Calculated properties

- Hf2Fe2Ir2ZnAl (space group No. 115): DFT-r2SCAN theoretical electronic band gap 0.00 eV
- RbNaPtH6 (space group P312): DFT-HSE06 theoretical minimum direct band gap 5.42 eV, theoretical band gap with SOC 4.82 eV, theoretical smallest same-k valence-to-conduction gap with SOC 5.36 eV
- MnZn (space group P4/nmm): DFT-r2SCAN ε′(633 nm) -1.1, imaginary permittivity ε″ at 633 nm 14
- Ba2Au3InSb4 (space group No. 115): r²SCAN+rVV10 color coordinate L* 75, CIELAB red-green coordinate a* -1, CIELAB yellow-blue coordinate b* 0.00, CIELAB chroma 1
- MgScO(BO3) (space group Pmc21): DFT-r2SCAN E_form -3.20 eV per atom
- SrAgBiTe3 (space group P21/m): DFT-HSE06 theoretical minimum direct band gap 1.42 eV, theoretical band gap with SOC 0.51 eV, theoretical smallest same-k valence-to-conduction gap with SOC 0.59 eV
- LiBi3S5 (space group No. 12): DFT-r2SCAN E_form -0.62 eV per atom
- Sr2Au2Ga3 (space group No. 12): DFT-r2SCAN gold 5d occupation number per atom 9.7, DOS-weighted average of E − E_F over occupied Au 5d states -4.92 eV, gallium 4s occupation number per atom 1.3, DOS-weighted average of E − E_F over occupied Ga 4s states -6.51 eV, gallium 4p occupation number per atom 2.6, DOS-weighted average of E − E_F over occupied Ga 4p states -2.84 eV